DFT-r2SCAN predicts that a Zn atom (bonded to 4 O; 3.86 Å from the defect) at an O vacancy (charge 0; the missing O was bonded to 4 In; nearest metals In at 1.4 Å, In at 2.0 Å, In at 2.4 Å, In at 2.8 Å and Zn at 3.7 Å) in a-In-Zn-O (cation ratio In:Zn = 2:1) (remark: not checked against measurements; a learned potential made the glass; with the core hole its sign may differ) has a Zn 1s XPS binding energy shift (initial-state approximation) referenced to the mean of all Zn sites in the defect-free film of -0.22 eV and a ΔE$_B$(Zn 1s, initial state) with respect to the same site in the defect-free cell of -0.03 eV. DFT-r2SCAN gives a Zn atom (bonded to 4 O; 3.27 Å from the defect) at interstitial H (charge -1; as a hydroxyl; nearest metals Zn at 2.3 Å, Ga at 2.4 Å, Zn at 2.9 Å, Ga at 2.9 Å and Ga at 3.1 Å) in amorphous Ga-Zn oxide (Ga:Zn = 2:1) (remark: not checked against measurements; a learned potential made the glass; metals trap two of the electrons; includes a lasting rearrangement of the glass; without the cell's charged background, about 0.2 eV higher per unit of positive charge; with the core hole its sign may differ) a Zn 1s XPS binding energy shift (initial-state approximation) referenced to the mean of all Zn sites in the defect-free film of -0.08 eV and a ΔE$_B$(Zn 1s, initial state) with respect to the same site in the defect-free cell of -0.92 eV. DFT-r2SCAN gives a Zn atom (bonded to 5 O; 3.95 Å from the defect) at interstitial H (charge +1; as a hydroxyl; nearest metals Zn at 2.2 Å, Ga at 2.5 Å, Zn at 2.5 Å, Zn at 2.9 Å and Ga at 3.0 Å) in amorphous Ga-Zn oxide (Ga:Zn = 1:2) (remark: not checked against measurements; a learned potential made the glass; without the cell's charged background, about 0.2 eV higher per unit of positive charge; with the core hole its sign may differ) a Zn 1s XPS binding energy shift (initial-state approximation) referenced to the mean of all Zn sites in the defect-free film of -0.15 eV and a ΔE$_B$(Zn 1s, initial state) with respect to the same site in the defect-free cell of 0.01 eV. DFT-r2SCAN gives a Zn atom (bonded to 5 O; to 4 O without the defect; 2.23 Å from the defect) at interstitial H (charge -1; as a hydroxyl; nearest metals Zn at 2.2 Å, Zn at 2.4 Å, Zn at 2.5 Å, In at 2.7 Å and In at 2.7 Å) in amorphous In-Zn oxide (In:Zn = 1:2) (remark: not checked against measurements; a learned potential made the glass; metals trap two of the electrons, and in HSE06 such forms are almost never as stable as charge +1; includes a lasting rearrangement of the glass; without the cell's charged background, about 0.2 eV higher per unit of positive charge; with the core hole its sign may differ) a Zn 1s XPS binding energy shift (initial-state approximation) referenced to the mean of all Zn sites in the defect-free film of -0.11 eV and a ΔE$_B$(Zn 1s, initial state) with respect to the same site in the defect-free cell of -0.15 eV.